alpha-quartz SiO2 [P3221], Cr on Si's site, charge -1, spin 3/2, about C2 symmetry, nucleus: O with 1 Si at 1.57 Å and 1 Cr at 1.85 Å, 1.85 Å from the atom with the most spin, mean of 2 alike; r2SCAN on HSE06 geometries (remark: in a test radical the isotropic part was over 25% off the all-electron value); ¹⁷O A_iso: -11.6 MHz; anisotropic ¹⁷O hyperfine coupling constant b (A∥ = a + 2b): -2.23 MHz
monoclinic HfO2 [P21/c], C on O's site, on the O site with 4 Hf neighbours at a mean 2.20 Å, net spin 1 μB at charge -1 and 0 μB at charge -2; HSE06 (remark: one charge is never the lowest (negative U); the host also self-traps holes; such values missed their lab check); emission FWHM at 0 K for hole capture in charge state -2: 0.49 eV
InGaZnO4 (amorphous, quench rate = 270 K/ps), Zn atom (neighbours O at 1.92, 1.97 and 1.98 Å; nearest metal Zn at 2.82 Å; 2.09 Å from the defect) at an O vacancy (charge +1; the missing O was bonded to 1 In, 1 Ga and 2 Zn; nearest metals Ga at 1.6 Å, Zn at 2.1 Å, In at 2.3 Å, Zn at 2.7 Å and Ga at 3.4 Å); LAK on r2SCAN geometries (remark: not checked against measurements; a learned potential made the glass; the structure isn't a minimum in HSE06; the isotropic part lacks core polarization; this form is never the stable one in HSE06); isotropic HFCC of ⁶⁷Zn: 91.0 MHz; principal ⁶⁷Zn HFCC (smallest in magnitude): 82.0 MHz; principal ⁶⁷Zn HFCC (middle in magnitude): 84.0 MHz; largest-magnitude ⁶⁷Zn A-tensor principal component: 106 MHz
surface reaction CO(ads) → C(ads) + O(ads) on Mo(110) with CO preadsorbed at a coverage of 7.1 nm⁻², surface cell area 1.12 nm²; harmonic transition-state theory on r2SCAN+rVV10//rev-vdW-DF2 (remark: the same calculation in rev-vdW-DF2 missed its lab check on clean surfaces' barriers; the barrier may be too high, as the path starts above the reactants' lowest state); log10 k_fwd (s⁻¹) at 200 °C: -0.6; log10 k_fwd (s⁻¹) at 300 °C: 1.6; log10 k_fwd (s⁻¹) at 400 °C: 3.1
gas-phase dissociative ionization e⁻ + SiH(OEt) → SiH⁺ + OEt + 2 e⁻; CCSD(T)//ωB97X-D3(BJ) (remark: not checked against measurements; a structure keeps a stray imaginary mode); thermochemical threshold at 0 K: 12.60 eV
aqueous conversion of [Ru(C2H3O2)(H2O)5]⁺ (octahedral, singlet, ligand bound by 1 carboxyl O) to [Ru(C2H3O2)(H2O)4]⁺ (octahedral, singlet, ligand bound by 2 carboxyl O), balanced by liquid water; ligand, in any protonation state: acetate; LC-ωPBE-D3(BJ)/SMD//B3LYP-D4 with no outer waters (remark: not checked against measurements); standard free energy change ΔG° at 25 °C: 13.7 kJ mol⁻¹
gas-phase ion-pair formation e⁻ + MoO2Cl(NEt2) → MoOCl(NEt2)⁺ + O⁻ + e⁻; B2GP-PLYP-D3(BJ)//ωB97X-D3(BJ) (remark: not checked against measurements; spin-contaminated); thermochemical threshold at 0 K: 12.80 eV
gaseous PdO, name: palladium monoxide; ωB97M-V//ωB97X-D3(BJ) (remark: not checked against measurements); ionisation energy (vertical): 8.93 eV; adiabatic IP: 8.90 eV
S + Ca system (two neutral atoms in free space), head-on approach along the lowest potential curve found, at the stated c.m. energy; scalar-relativistic Hartree-Fock (remark: not checked against measurements); apsis of the collision at 1 eV: 1.877 Å; apsis of the collision at 3 eV: 1.802 Å; apsis of the collision at 10 eV: 1.574 Å; apsis of the collision at 30 eV: 1.267 Å; apsis of the collision at 100 eV: 0.966 Å; apsis of the collision at 300 eV: 0.704 Å
gas-phase reaction MoOCl4 + Si(NH2)(OSiH3)3 → Mo(OSi(OSiH3)3)(NH2)Cl4, second reactant: a molecular model of an amino group on oxide; surface modeled: silicon oxynitride; ωB97M-V//ωB97X-D3(BJ) (ωB97X-V for some structures); Eckart transmission coefficient for the highest-energy transition state at 100 °C: 1; Eckart transmission coefficient for the highest-energy transition state at 200 °C: 1; Eckart transmission coefficient for the highest-energy transition state at 300 °C: 1; Eckart transmission coefficient for the highest-energy transition state at 400 °C: 1
Al-Sc compound Al3Sc [Pm-3m], N hopping between interstitial positions, p(NH3) = p(H2) = 1 bar, assuming a dilute solution and no compound formation; RPBE + harmonic transition-state theory on rescaled r2SCAN geometries and vibrations (remark: not checked against measurements; beyond the dilute limit, so only a formal value); log10 permeability in atoms/(m·s) at 400 °C: 13.8; log10 permeability in atoms/(m·s) at 800 °C: 17.7
SiCl3CHSiCl3 + H⁻ channel of DEA to gaseous CH2(SiCl3)2, parent molecule: bis(trichlorosilyl)methane; PBE0-D3(BJ)//ωB97X-D3(BJ) (remark: not checked against measurements); thermochemical threshold at 0 K: 3.55 eV
Mg solute at the Σ3 (112)[1-10] STGB in fcc Cu, substitutional solute on the Cu sublattice at the boundary plane, 0.63 nm²/solute; r²SCAN (remark: this method missed its lab check); impurity segregation energy with respect to the substitutional position in bulk Cu (negative = attractive): -0.11 eV
As + Lu system (two neutral atoms in free space), lowest-energy electronic solution found, vs. two non-interacting atoms; scalar-relativistic ωB97M-V (remark: not checked against measurements); energy relative to the separated atoms at R = 1.4 Å: 30.75 eV; energy relative to the separated atoms at R = 1.5 Å: 19.78 eV; energy relative to the separated atoms at R = 1.6 Å: 12.45 eV; energy relative to the separated atoms at R = 1.8 Å: 3.804 eV; energy relative to the separated atoms at R = 2 Å: -0.276 eV; energy relative to the separated atoms at R = 2.2 Å: -1.887 eV
I-loss channel forming BBr⁻ in DEA to gaseous BBrI; ωB97M-V//ωB97X-D3(BJ) (remark: not checked against measurements); thermochemical threshold at 0 K: 1.66 eV
oxygen vacancy in amorphous In–Zn–O (In:Zn = 2:1), average of 7 sites, O surrounded by 3 In + 1 Zn; HSE06 (remark: a learned potential made the glass; not checked against measurements; the RPA puts such levels lower in energy; leaves out sites that trap nothing; some of its traps are shallow in r2SCAN, and may ionise in a larger cell); transition level ε(2+/0) measured down from the CBM: -0.77 eV; CTL (+2/0) depth from the CBM, including any downhill hop at each charge: -0.89 eV
the gas-phase reaction Si(OMe)3(Me-amd) → Si(OMe)3 + Me-amd, Me-amd: N,N'-dimethylacetamidinato; ωB97M-V//PBE0-D3(BJ) (remark: not checked against measurements); bond-breaking enthalpy at 298 K: 440.1 kJ mol⁻¹; ΔG_rxn at 298 K and 1 bar: 378 kJ mol⁻¹; ΔG_rxn at 500 K and 1 bar: 334 kJ mol⁻¹; ΔG_rxn at 700 K and 1 bar: 292 kJ mol⁻¹
GaN (wurtzite), Ca content 12.5% and Hf content 12.5% of cation sites, fully relaxed, single Ga36Ca6Hf6N48 SQS, single domain; HSE06 (remark: the same calculation in r2SCAN+rVV10 missed its lab check); d33: 8.1 pm/V; d31: -3.3 pm/V; d15: -3.2 pm/V; thin-film piezoelectric coefficient d33,f along c, substrate-clamped: 5.23 pm/V
TS3 (aqueous Ge–Si cleavage by HF2⁻, Ge(OH)2F-SiH3 cluster model of SiGe), 3 further explicit waters, etchant at 1 mol/L, associative path; at this point: Ge-Si breaks; ωB97M-V/SMD//B3LYP-D4; Ge–Si(leaving group) Wiberg bond index: 0.10; partial charge on the central Ge from IAO population analysis: 1.84 e; IAO charge on the leaving Si: -0.25 e
single lanthanum atom adsorbed on the silicon-terminated (001) face of LaSi2 in the ThSi2 structure, non-reconstructed surface, lowest-γ termination; RPBE (remark: the same calculation in r2SCAN missed its lab check on pure metals' adatoms; no saddle was resolved above the path's highest minimum; the saddle point is unconfirmed; this ideal face wouldn't be stable in equilibrium); activation energy for migration along the slower of two orthogonal surface axes: 0.43 eV; activation energy of diffusion, formation plus migration (along the slower of two perpendicular surface axes, stoichiometric crystal at 300 °C): 2.34 eV; migration barrier Em along the faster of two orthogonal in-plane axes: 0.44 eV; activation energy of diffusion, formation plus migration (along the faster of two perpendicular surface axes, stoichiometric crystal at 300 °C): 2.35 eV
thermal ALD of Ru on Ru(0001) from Ru(chd)(CO)3, then O2, doses: 10 Pa for 2 s then 100 Pa for 10 s, with 5 s purges, chd: 1,3-cyclohexadiene; a mean-field microkinetic model on r2SCAN+rVV10//rev-vdW-DF2 (worse than guessing on published processes) (remark: this model missed its lab check; the model has no sink for the precursor's carbon, so any that stays limits growth; self-limited growth, with solid RuO2 favoured); net number of Ru atoms deposited per unit area per cycle at 100 °C: 4.0 atoms/nm²
amorphous In-Ga-Zn oxide (In:Ga:Zn = 2:1:1), O atom (of a hydroxyl; neighbours In at 2.14 Å (which has 5 O), In at 2.35 Å (6 O), In at 2.41 Å (6 O); H at 0.976 Å; 0.98 Å from the defect) at interstitial H (charge -1; as a hydroxyl; nearest metals In at 2.4 Å, In at 2.6 Å, Zn at 2.6 Å, In at 2.6 Å and In at 3.3 Å); r²SCAN (remark: not checked against measurements; a learned potential made the glass; it may ionize in a larger cell; metals trap two of the electrons, and in HSE06 such forms are almost never as stable as charge +1; without the cell's charged background, about 0.2 eV higher per unit of positive charge; with the core hole its sign may differ); O 1s BE shift (initial state only) vs. mean O BE of the defect-free film: 0.40 eV; initial-state O 1s core-level shift (CLS) from the same atom's binding energy in the pristine structure: 0.38 eV
a-InGaO (In:Ga = 1:5), O atom (neighbours Ga at 1.85 Å (which has 4 O), Ga at 1.86 Å (4 O), In at 2.16 Å (5 O)), pristine structure from quench run 2; r2SCAN ΔSCF (remark: not checked against measurements; a learned potential made the glass); O 1s core-level binding energy shift relative to the O average in the defect-free film: 0.06 eV
an O vacancy with added H near the interface of amorphous SiO2 on amorphous InGaZnO4 (model 2), 0.5 Å into the amorphous SiO2 from interface 2; r²SCAN (remark: one site in one model; includes a wider rearrangement of the stack; the passivant doesn't stay bonded at the defect; its depth differs with its charge; not checked against measurements); H dissociation energy to interstitial H 5.0 Å into a-SiO2, EF at the VBM of a-InGaZnO4: 0.69 eV